| compound | space group | system | theory | remark | result |
|---|---|---|---|---|---|
| reaction Hf(NH2)Cp2* → HfCp2* + NH2* on Hf/N-terminated HfN(100) | - | - | harmonic transition-state theory on rev-vdW-DF2 | this method missed its lab check on barriers | log10 of the forward rate coefficient in s⁻¹ at 200 °C -0.1; log10 of the forward rate coefficient in s⁻¹ at 300 °C 2.2; log10 of the forward rate coefficient in s⁻¹ at 400 °C 3.8; log10 of the site-normalized backward rate constant in s⁻¹ at unit coverages, 300 °C 7.8 |
| N on O's site with added H near the interface of amorphous HfO2 on amorphous In3GaZn2O8 | - | 0.5 Å into the amorphous In3GaZn2O8 from interface 1 | DFT-HSE06 | one site in one model; includes a wider rearrangement of the stack; the passivant doesn't stay bonded at the defect; not checked against measurements | hydrogen binding energy with respect to interstitial H 6.3 Å into amorphous In$_3$GaZn$_2$O$_8$ (positive = bound), Fermi level at the valence-band maximum of amorphous In$_3$GaZn$_2$O$_8$ -0.55 eV; binding energy versus interstitial H 6.3 Å into amorphous In$_3$GaZn$_2$O$_8$, positive if bound, E$_F$ at the center of the a-In$_3$GaZn$_2$O$_8$ band gap -0.55 eV |
| the sublimation BiF5(s) → BiF5(g) | - | chain structure, space group I4/m, 1 formula unit per primitive cell | rev-vdW-DF2 | this method missed its lab check on differences between like compounds; the crystal's bond lengths may be wrong, to judge by measurements; this functional's sublimation energies depend on the pseudopotentials | electronic sublimation energy (no vibrational corrections) 92.1 kJ mol⁻¹; enthalpy change on sublimation at 298 K 87.3 kJ mol⁻¹ |
| bare tetragonal SrTiO3(001), SrO-ended | - | ordered monolayer of the amine C10H6F17N (R-NH2 → RNH2*, R = 1H,1H,2H,2H-perfluorodecyl), 2.2 molecules per nm², 2 per cell | rev-vdW-DF2 | not checked against measurements | per-molecule reaction energy ΔE$_r$ (from the uncoated surface and gaseous reactant, ΔE$_r$ < 0 favorable) -1.37 eV; area-normalized reaction energy with respect to the uncoated substrate and the vapor (negative values favorable) -3.0 eV/nm² |
| non-crystalline Si$_3$N$_4$ with surface concentrations [NH$_2$] = 4.3 nm⁻² and [NH] = 4.3 nm⁻² | - | etch step (*N)2SiF2 + HF(g) + HF(g) → (*N)SiF3 + *NH + HF(g) (HF breaking the Si-N back bond, with a second HF as the proton's relay; once the site has reacted with 1 HF), at the Si that starts bonded to F at 1.59, F at 1.60, N at 1.71 and N at 1.73 Å, whose 1.71 Å bond breaks, 1.16 nm² cell | RPBE//r2SCAN+rVV10 | r2SCAN+rVV10 missed its lab check on barriers; a higher saddle may lie on the way; a proton is already shared or passed in the adsorbed state; its edge-sharing tetrahedra may be unusually reactive; one patch of a glass that a learned potential made; one site of one small amorphous model; the surface is metastable, as it has a lower form | reaction barrier measured from the adsorbed initial state 1.18 eV |
| surface step Ir(acac)3* → Ir(CH$_3$C(O)CC(CH$_3$)O)(acac)2* + H* on a slab of Ir(111) carrying 3.7 preadsorbed NH per nm² | - | 1.61 nm² cell, acac: acetylacetonate | optB88-vdW//rev-vdW-DF2 | the same calculation in rev-vdW-DF2 missed its lab check on clean surfaces' barriers; the layer has a lower arrangement that the search missed; the layer rearranges into a higher form than its reference, and a lower one may exist; the search may have missed a lower arrangement of the layer | forward activation barrier from the adsorbed reactant 0.73 eV |
| a-InGaZnO$_4$ (cooling rate 270 K/ps) | - | O atom (neighbours Ga at 1.95 Å (which has 5 O), Zn at 2.02 Å (5 O), Zn at 2.04 Å (4 O), In at 2.25 Å (5 O)), defect-free, quenched sample 5, 1 eV broadening, energy scale calibrated to ZnO's measured peak | r2SCAN with a full core hole | not checked against measurements; a learned potential made the glass | O K-edge XAS peak cross-section (1st of 3 peaks) 1.01 Mb; peak absorption cross section at the oxygen K edge (2nd peak out of 3) 0.73 Mb; peak absorption cross section σ$_{peak}$ at the oxygen K edge (3rd peak out of 3) 0.64 Mb |
| a single Al adatom on Cu(110) under 3% of biaxial compression | - | - | transition-state theory on r2SCAN+rVV10 | not checked against measurements; the adatom is metastable, as it's lower once it enters or rearranges the surface; the prefactor is assumed, and may be tenfold off | site-exchange rate per path with a top-layer atom, 25 °C 2.5e+10 s⁻¹; site-exchange rate per path with a top-layer atom, 100 °C 7.8e+10 s⁻¹; site-exchange rate per path with a top-layer atom, 250 °C 2.9e+11 s⁻¹ |
| wurtzite gallium(III) nitride | - | vacant N site next to P substituting for N, charge +1, C1 symmetry | RPBE at r2SCAN's lattice | - | ⟨d(P–Ga)⟩ over 4 Ga neighbors of the defect P 2.216 Å |
| amorphous SiO$_2$ surface with an OH density of 4.1 nm⁻² | - | etch step (*O)3Si(OH) + HF(g) + HF(g) → (*O)2SiF(OH) + *OH + HF(g) (HF breaking the Si-O back bond, with a second HF as the proton's relay), at a site where one Si atom starts bonded to O at 1.59, O at 1.61, O at 1.64, O at 1.65 Å, 1.45 nm² cell | HSE06-D3(BJ)//r2SCAN+rVV10 | not checked against measurements; one patch of a glass that a learned potential made; one site of one small amorphous model; the surface is metastable, as it has a lower form | co-adsorption energy of both molecules before reaction (negative if bound) -1.36 eV |
| V_O–2F complex near the interface of a-HfO$_2$ on a-SiO$_2$ | - | 2.0 Å into the amorphous HfO2 from interface 1 | DFT-r2SCAN | one site in one model; the defect moves or rebonds away from this site; a lower structure may be missing; not checked against measurements | energy change on passivation, atoms exchanged with F$_2$ molecules, Fermi level at midgap of amorphous HfO$_2$ (negative if exothermic) -8.77 eV; passivation energy from 2 HF with H$_2$ as by-product, negative when exothermic, Fermi level mid-gap in amorphous HfO$_2$ -3.13 eV |
| MoO$_2$Br$_2$* → MoO$_2$Br* + Br* on Mo(321) precovered with 10.8 O/nm² | - | 1.11 nm² cell | RPBE//rev-vdW-DF2 | the layer rearranges into a higher form than its reference, and a lower one may exist; the clean surface's value is doubtful | transition-state energy relative to that on the clean surface, both referenced to the gas phase 3.56 eV |
| wurtzite-type GaN with magnesium substituted on 12.5% and tungsten on 4.17% of the cation sites | - | stress-free, one quasi-random Ga40Mg6W2N48 cell, single domain | r2SCAN+rVV10 | not checked against measurements | piezoelectric constant e$_{33}$ 0.97 C/m²; piezoelectric constant e$_{31}$ -0.42 C/m²; piezoelectric constant e$_{15}$ -0.27 C/m²; e$_{31}$,f -0.71 C/m² |
| Ta(CH$_3$)$_3$Cl$_2$ adsorbed on the Si-terminated TaSi$_2$(10$\bar{1}$2) surface pre-covered by 6.5 I nm⁻² | - | 1.53 nm² cell | rev-vdW-DF2 | the surface itself rearranges; an adsorbed state may be short-lived; the search may have missed a lower arrangement of the layer | longest Ta-C bond length in the adsorbate 2.15 Å; longest Ta-Cl bond length in the adsorbate 2.33 Å |
| Si(100)-(2×1), with one H on each dimer atom | - | band of the C-H stretch of CH bonded to two C and Hf (8 modes per cell) at the reacting site after the step Si-H* + Hf(MeCp)2Me(OMe) → Si-Hf(MeCp)2(OMe)* + CH4, 1.2 nm² cell | r2SCAN+rVV10 | the product may have lower forms | mean harmonic wavenumber weighted by IR intensity 3221 cm⁻¹; anharmonicity-corrected wavenumber (Morse model) 3095 cm⁻¹; harmonic vibrational frequency upon H-to-D isotopic substitution 2389 cm⁻¹ |
| SiH$_3$N(CH$_3$)$_2$* → SiH$_2$N(CH$_3$)$_2$* + H* on the Mo/Si-terminated (110) surface of tetragonal MoSi$_2$ | - | - | rev-vdW-DF2 | this method missed its lab check | forward activation barrier from the adsorbed reactant 0.21 eV; transition-state level on the energy profile, with the gas-phase reactant as zero -1.59 eV |
| 4H-carborundum | No. 186 | N substituting for C next to Al substituting for Si, 4H polytype, charge 0, on the Si site with 4 C at 1.88 to 1.89 Å and the C site with 4 Si at 1.88 to 1.90 Å, atom: Al with 3 C at 1.96 to 1.97 Å and 1 N at 2.00 Å, part of the defect | HSE06 ΔSCF on r2SCAN geometries | such values missed their lab check, which had only other elements | Al 2p XPS chemical shift vs. Al on the Si site (q = -1) 1.09 eV |
| amorphous indium zinc oxide with an atomic In:Zn ratio of 1:3 | - | O atom (neighbours Zn at 1.91 Å (which has 3 O), Zn at 1.98 Å (4 O), Zn at 2.10 Å (4 O), In at 2.36 Å (5 O); 2.61 Å from the defect) at an O vacancy (charge 0; the missing O was bonded to 2 In and 2 Zn; nearest metals Zn at 1.8 Å, In at 2.2 Å, In at 2.2 Å, Zn at 2.4 Å and Zn at 3.1 Å) | LAK on r2SCAN geometries | such values missed their lab check; a learned potential made the glass; it may ionize in a larger cell | C_Q (e²qQ/h) of ¹⁷O -2.04 MHz; η (EFG) 0.45 |
| a-InGaZnO (In:Ga:Zn = 1:1:4) | - | O atom (neighbours Ga at 1.82 Å (which has 4 O), Zn at 1.88 Å (4 O), Zn at 1.96 Å (4 O)), defect-free, quenched sample 6, 1 eV broadening, energy scale calibrated to ZnO's measured peak | LAK with a full core hole on r2SCAN geometries | such values missed their lab check; a learned potential made the glass | O K-edge onset energy (σ = 0.25 Mb) 531.87 eV; O K-edge XAS centroid (528–548 eV) 538.65 eV; photon energy of the 1st of 2 absorption maxima at the oxygen K edge 534.3 eV; hν at the 2nd of 2 O K-edge absorption maxima 537.3 eV |
| cubic yttrium(III) oxide | - | Ni substituting for Y, on the Y site with 6 O neighbours at a mean 2.28 Å, net spin 1 μB at charge 0 and 2 μB at charge -1 | DFT-r2SCAN | such values missed their lab check | emission bandwidth at 0 K for electron capture by a center of charge 0 0.59 eV |
| cubic Ag (elemental silver) | No. 225 | Sc on Ag's site at the coherent twin boundary on (111) | RPBE on rescaled r2SCAN geometries (VASP) | not checked against measurements | E$_{seg}$ at the site nearest the fault plane, negative for binding 0.002 eV; segregation energy at the lowest-energy site near the fault (negative = bound) -0.001 eV |
| cubic gallium(III) phosphide | - | Si substituting for Ga next to O substituting for P, charge -1, spin 1/2, about C1 symmetry, nucleus: P with 4 Ga at 2.35 to 2.57 Å, 2.57 Å from the atom with the most spin | DFT-HSE06 | this charge is never the stable one; the isotropic part lacks core polarization | ³¹P Fermi contact hyperfine constant 254 MHz; dipolar ³¹P hyperfine coupling T (A∥ = A$_{iso}$ + 2T) 6.60 MHz |
| aqueous-phase rupture of the In–O linkage in In(OH)$_2$(H$_2$O)-OIn(OH)$_2$(H$_2$O), a cluster mimicking In$_2$O$_3$, by HF$_2$⁻ in the presence of NH$_4$⁺ | - | 3 further explicit waters, etchant at 1 mol/L, its parts already together, a path on which the metal first binds the new group | ωB97M-V/SMD//B3LYP-D4 | this method missed its lab check; includes the metal's uptake of water; the metal may hold too few waters; forms with a further bridge, which can be much lower, were left out | relative free energy of the product complex (PC) at 25 °C, with the sum of the isolated reactants set to zero -57.8 kJ mol⁻¹ |
| Cr/MgO(100) (single adatom, bare surface) | - | - | DFT-PBEsol | the same calculation in r2SCAN+rVV10 missed its lab check on metal adatoms | E$_{ad}$, free-atom reference (negative for exothermic adsorption) -0.646 eV |
| SiHCl$_2$ adsorbed on the Si-terminated (011) surface of MnP-type RhSi (axes b < a < c) with 12.6 Si per nm² adsorbed beforehand | - | 1.58 nm² cell | r2SCAN+rVV10//rev-vdW-DF2 | the same calculation in rev-vdW-DF2 missed its lab check on clean surfaces; an adsorbed state may be short-lived; the search may have missed a lower arrangement of the layer | change in adsorption energy relative to the clean surface (positive = weaker binding) 0.67 eV |
| MgCp2 adsorbed on Ge(100)-(2×1), with one OH and one H on each dimer, and every OH on the same side of the row | - | coverage 0.78 per nm², intact | r2SCAN+rVV10 | partly dissociated, with a bond stretched by over 18% | q$_{ads}$ (Bader, net) 0.18 e; adsorption-induced vacuum level shift 0.33 eV |
| additional F atom in a-WN | - | in one cell, at the highest saddle of the easiest endless path, with nearby atoms W 1.99, W 2.13, W 2.14, N 2.26, N 2.27 Å away, without zero-point energy | DFT-r2SCAN | not checked against measurements; a cell of the glass isn't fully settled; the settled glass's own saddles weren't calculated, which makes the barrier unsure; a most stable site has a host atom moved to another place, and a lower one may have been missed; for H in metallic glasses such barriers are mostly above the measured ones; a learned potential made the glass | E$_a$,diff 2.86 eV |
| amorphous indium gallium oxide with an atomic In:Ga ratio of 1:5 | - | O atom (neighbours Ga at 1.86 Å (which has 5 O), Ga at 1.87 Å (4 O), In at 2.22 Å (6 O)), defect-free, quenched sample 6, 1 eV broadening, energy scale calibrated to ZnO's measured peak | r2SCAN with half a core hole | not checked against measurements; a learned potential made the glass | O K-edge XAS peak cross-section (1st of 4 peaks) 1.07 Mb; peak absorption cross section at the oxygen K edge (2nd peak out of 4) 1.22 Mb; peak absorption cross section σ$_{peak}$ at the oxygen K edge (3rd peak out of 4) 0.46 Mb; O K-edge absorption cross section at the 4th of 4 peaks 0.42 Mb |
| cubic diamond (carbon) | - | Mo interstitial, in the lowest form on its migration path | DFT-HSE06 | the same calculation in r2SCAN missed its lab check | minimum principal component of the elastic dipole tensor for q = 0 (positive = expansive) 39.1 eV; intermediate principal elastic dipole component, charge 0 (sign convention: positive = expansive) 56.7 eV; highest principal component of the elastic dipole tensor, P$_{max}$ (charge state 0, positive for expansion of the host) 101.0 eV |
| bare W(110) | - | C atom (bonded to 3 H and C) of intact adsorbed BuNH2, coverage 0.88 per nm² | r2SCAN on r2SCAN+rVV10 geometries | - | C Bader charge (ground state) 0.03 e |
| alpha-quartz germanium oxide | - | Mg substituting for Ge, net spin 0 μB at charge 0 and 1 μB at charge -1, in a metastable form at charge -1 | DFT-HSE06 | it has rearranged away from the named sites | transition level ε(0/−1) measured from the VBM 5.32 eV; transition level ε(0/−1) measured down from the CBM 0.27 eV |
| rock salt GaN with Be on 4.17% of the cation sites and Ge on 4.17% of the cation sites | - | stress-free, one quasi-random Ga44Be2Ge2N48 cell | DFT-PBEsol | the same calculation in HSE06 missed its lab check | theoretical band gap E$_g$ (counting any defect levels) 0.7 eV |